compound & symmetry & case & theory & remark & result \\
\hline
Zr5Sb3Se & P6_3/mcm & r2SCAN structure & LAK & - & ρ₀λ product along a (constant mean free path approximation) 26.2 ×10⁻¹⁶ Ω m²; resistivity–mean free path product for transport along c, constant-λ approximation 14.8 ×10⁻¹⁶ Ω m²; ρλ (constant λ, from direction-averaged σ) 20.8 ×10⁻¹⁶ Ω m² \\
an isolated pair of neutral V and Co atoms & - & lowest electronic state found, positive if the Co end is positive & scalar-relativistic r²SCAN & - & dipole moment function μ(R) at R = 1.8 Å -1.47 D \\
the gas-phase dissociative electron attachment e⁻ + InCl2(OH2) → InCl(OH2) + Cl⁻ & - & - & PBE0-D3(BJ)//ωB97X-D3(BJ) & not checked against measurements & thermochemical threshold at 0 K -1.37 eV \\
gas-phase EI fragmentation pathway PH(NH2) + e⁻ → P(NH2) + H⁺ + 2e⁻ & - & - & r²SCAN-D4//ωB97X-D3(BJ) & not checked against measurements; a structure keeps a stray imaginary mode; a ground state's spin is unsure & thermochemical threshold at 0 K 16.78 eV \\
isolated slab with 8 metal-atom layers built from bulk ferroelectric Pca21 ZrO2 in the (101) orientation & - & polar axis c, with 3 H2O taken up on each face per 37 Å² cell & r²SCAN+rVV10 & not checked against measurements; it may have no barrier to the lower form; only metastable & average nearest-neighbour bond length in cation plane 1 starting from the polarisation's positive face 2.148 Å; average nearest-neighbour bond length in cation plane 2 starting from the polarisation's positive face 2.137 Å; average nearest-neighbour bond length in cation plane 3 starting from the polarisation's positive face 2.145 Å; average nearest-neighbour bond length in cation plane 4 starting from the polarisation's positive face 2.136 Å; average nearest-neighbour bond length in cation plane 5 starting from the polarisation's positive face 2.142 Å; average nearest-neighbour bond length in cation plane 6 starting from the polarisation's positive face 2.134 Å \\
Ru(0001), with a full layer of H in fcc hollows & - & C atom (in C6H19N2Si, which has no bond to the surface; bonded to 3 H and Si; C-Si 1.84 Å) of reacted SiMe2(NMe2)2 (turned into C6H19N2Si (with H from the slab, with no bond to the surface)), coverage 0.99 per nm² & r²SCAN on r²SCAN+rVV10 geometries & other products may be lower; the hole is probably overscreened in this small cell; a charge-transfer final state, so the main line may lie higher & Bader charge on C in the core-hole state, including the charge of the hole -1.49 e; number of electrons gained by the adsorbate on core-hole formation from Bader analysis, which overestimates the charge transfer 0.48 \\
CoCl2 (10-14) surface & - & reaction Co* + 2 Cl* + CH3OH(g) → Co vacancy + CoCl(OCH3)(g) + HCl(g) at a top Co atom (originally bonded to 5 Cl), 1.49 nm² cell & ωB97M-V//r²SCAN+rVV10 & r2SCAN+rVV10 missed its lab check on which materials etch & overall reaction energy, normalized per atom removed 3.86 eV \\
charge-compensated Al/Sc co-doped polar orthorhombic ZrO2 (Pca2_1) with Al on 3.12% and Sc on 3.12% of cation sites and vacancies on 1.56% of O sites & - & stress-free, one quasi-random Zr30AlScO63 cell, uniform polarization reversal with oxygen crossing the cation planes, through Pbcm & r2SCAN & the same calculation in r2SCAN+rVV10 missed its lab check; real films switch at far lower fields & theoretical intrinsic coercivity from the steepest slope of the polarization-reversal path, forward 13.4 MV/cm; backward intrinsic coercive field (maximum-slope estimate from the switching path) 13.8 MV/cm \\
Ru(acac)3 adsorbed on Al-terminated RuAl(100) precovered with 1.2 acac per nm² & - & 1.61 nm² cell, acac: acetylacetonate & optB88-vdW//rev-vdW-DF2 & the same calculation in rev-vdW-DF2 missed its lab check on clean surfaces & E_ad (negative = bound) -4.30 eV; coverage-induced change in adsorption energy from the clean surface (positive if weaker) -0.45 eV \\
molybdenum disilicide & I4/mmm & substitutional germanium impurity at the molybdenum site & PBEsol & not checked against measurements; may not be converged with the cell's size & defect formation energy relative to the lowest-energy Ge site at the Mo-rich limit where a native defect becomes spontaneous 8.64 eV; defect formation energy relative to the lowest-energy Ge site at the Si-rich limit where a native defect becomes spontaneous 0.01 eV; E_f − E_f,min for Ge sites at mid-range chemical potentials 4.33 eV \\
Ca-Hf co-doped wurtzite AlN with 16.7% Ca and 16.7% Hf on the cation sites & - & (0001) film at -1% biaxial strain, one quasi-random Al32Ca8Hf8N48 cell & LDA & the same calculation in r2SCAN+rVV10 missed its lab check & ε_xx^∞ (x ⊥ c) 5.37; ε∞ (E ∥ c) 5.57 \\
isolated neutral As–La diatomic system & - & lowest electronic state found, head-on collision, by centre-of-mass energy & scalar-relativistic r²SCAN & not checked against measurements; r2SCAN's free La atom has a configuration that isn't the lowest in CCSD(T) & r_min at 1 eV 1.941 Å; r_min at 3 eV 1.870 Å; r_min at 10 eV 1.710 Å; r_min at 30 eV 1.485 Å; r_min at 100 eV 1.191 Å \\
wurtzite Al0.75Sc0.25N with Ti on 12.5% of the cation sites and compensating vacancies on 4.17% of the cation sites & - & stress-free, one quasi-random Al28Sc12Ti6N48 cell, single domain & r²SCAN+rVV10 & this method missed its lab check; uncertain, as one strain is very soft & piezoelectric charge coefficient (d31) -15.1 pm/V; piezoelectric charge coefficient (d15) -1.4 pm/V \\
gaseous PMe2(NCO) & - & name: (isocyanato)dimethylphosphine & ωB97X-D3(BJ) & - & phosphorus–carbon distance (centre to ligand) 1.831 Å; P–N interatomic distance 1.726 Å; angle subtended at P by two C atoms 99 deg; minimum C-P-N angle 98 deg; widest angle at phosphorus between P–C and P–N bonds 99 deg \\
gas-phase oxidative addition IrCp(CO) + SiH2Cl2 → Ir(SiH2Cl)CpCl(CO) & - & - & PBE0-D3(BJ)//ωB97X-D3(BJ) & the same calculation in ωB97M-V missed its lab check on activation energies; a lower saddle may exist; strong spin-orbit coupling is left out & ΔH‡(298 K) relative to separated reactants on the triplet surface 11.9 kJ mol⁻¹ \\
CaPtAs & I41md & r2SCAN structure & LAK + Boltzmann transport with a constant relaxation time & the same calculation in r2SCAN missed its lab check on Hall coefficients for a constant mean free path; a component's sign depends on the scattering that is assumed; so anisotropic that a polycrystal's value can lie far from the mean & ordinary Hall coefficient for B ∥ a and ω_cτ ≪ 1 at 295 K (R_H < 0 for electrons) 5.30 ×10⁻¹⁰ m³/C; low-field ordinary R_H (295 K, H ∥ c) -0.414 ×10⁻¹⁰ m³/C; 295 K ordinary Hall coeff. (low field, avg. over directions, − for electrons, + for holes) 3.40 ×10⁻¹⁰ m³/C \\
an O vacancy holding one H in amorphous InGaZnO4 of low density (5.24 g/cm³) & - & mean over sites & HSE06 & a learned potential made the glass; not checked against measurements & reaction energy per H atom for vacancy filling by H2 gas (negative if favourable), vacancy charge 0 empty and +1 filled, E_F at the conduction band minimum -0.16 eV; reaction energy per H atom for vacancy filling by H2 gas (negative if favourable), vacancy charge +2 empty and +1 filled, E_F at the conduction band minimum -0.72 eV \\
Sc on the Al site at the coincidence interface between Al3Sc(111) and N-terminated TiN(111) & - & most stable site, one antisite atom per 0.87 nm², matched at 1:4 surface cells, rotated by 0°, TiN strained by -3.4% and -3.4% & r2SCAN & an idealized interface, with no sites tried inside the TiN & d_min(Sc-N) at the antisite atom 2.10 Å; d_min(Sc-Al) at the antisite atom 2.87 Å; μ_Hirshfeld of the Sc antisite 0.00 μ_B; site volume of the Sc antisite atom by Voronoi analysis 13.7 Å^3 \\
an O vacancy holding one H in amorphous In-Ga-Zn oxide (In:Ga:Zn = 3:1:1) & - & mean over sites & HSE06 + transition-state theory with r²SCAN prefactors & a learned potential made the glass; not checked against measurements; in r2SCAN it would probably ionise first at some sites & log10 of the hop rate (s⁻¹) for the lowest-barrier H jump between metal atoms, charge state +1, 100 °C -5.4; log10 of the hop rate (s⁻¹) for the lowest-barrier H jump between metal atoms, charge state +1, 250 °C -0.1; log10 of the hop rate (s⁻¹) for the lowest-barrier H jump between metal atoms, charge state +1, 400 °C 2.9 \\
180° wall between polar domains on the (10-10) plane of wurtzite Al0.500Mg0.250Hf0.250N & - & the zigzag inversion boundary IDB*, one random arrangement of 216 sites & r²SCAN+rVV10 & - & Al mean bond length (domain interior) 1.917 Å; Mg mean bond length (domain interior) 2.083 Å; Hf mean bond length (domain interior) 2.062 Å; ⟨d(Al)⟩ at the DW 1.916 Å; ⟨d(Mg)⟩ at the DW 2.089 Å; ⟨d(Hf)⟩ at the DW 2.081 Å \\
adsorbed SiH3 layer on Sc/Si-terminated ScSi(010) (lattice constants c < a < b) & - & 1.16 nm² cell & r²SCAN+rVV10//rev-vdW-DF2 & not checked against measurements & adsorbate formation energy averaged over the layer, 0.9 nm⁻², with chemical potentials set by SiH4(g) and H2(g) -1.01 eV; adsorbate formation energy averaged over the layer, 1.7 nm⁻², with chemical potentials set by SiH4(g) and H2(g) -0.94 eV; adsorbate formation energy averaged over the layer, 2.6 nm⁻², with chemical potentials set by SiH4(g) and H2(g) -0.89 eV; adsorbate formation energy averaged over the layer, 3.4 nm⁻², with chemical potentials set by SiH4(g) and H2(g) -0.86 eV; adsorbate formation energy averaged over the layer, 4.3 nm⁻², with chemical potentials set by SiH4(g) and H2(g) -0.83 eV; adsorbate formation energy averaged over the layer, 5.2 nm⁻², with chemical potentials set by SiH4(g) and H2(g) -0.77 eV \\
LaIr2B2C & I4/mmm & r2SCAN structure & r²SCAN + SOC + Boltzmann transport with a constant mean free path & the same calculation in r2SCAN missed its lab check & ordinary Hall coefficient for B ∥ a and ω_cτ ≪ 1 at 295 K (R_H < 0 for electrons) 3.98 ×10⁻¹⁰ m³/C; low-field ordinary R_H (295 K, H ∥ c) 1.75 ×10⁻¹⁰ m³/C; 295 K ordinary Hall coeff. (low field, avg. over directions, − for electrons, + for holes) 3.24 ×10⁻¹⁰ m³/C \\
amorphous oxide of Ga and Zn in the atomic ratio 1:5 & - & O atom (of a hydroxyl; neighbours Zn at 1.93 Å (which has 4 O), Zn at 2.06 Å (4 O); H at 0.988 Å; 0.99 Å from the defect) at interstitial H (charge -1; as a hydroxyl; nearest metals Zn at 2.4 Å, Zn at 2.4 Å, Zn at 2.6 Å, Zn at 2.6 Å and Zn at 3.3 Å) & r2SCAN & not checked against measurements; a learned potential made the glass; it may ionize in a larger cell; metals trap two of the electrons, and in HSE06 such forms are almost never as stable as charge +1; includes a lasting rearrangement of the glass; without the cell's charged background, about 0.2 eV higher per unit of positive charge; with the core hole its sign may differ & O 1s binding energy shift without final-state effects, relative to the O average in the defect-free film 0.11 eV; defect-induced initial-state shift in the O 1s binding energy of the same atom -0.52 eV \\
surface reaction HCOOH(ad) → COOH(ad) + H(ad) on ethylbenzene-modified Mo(110) (1.7 molecules nm⁻²) & - & 1.75 nm² cell, PhEt: ethylbenzene & optB88-vdW//rev-vdW-DF2 & not checked against measurements; the search may have missed a lower arrangement of the layer & reaction energy with each species adsorbed separately -0.49 eV \\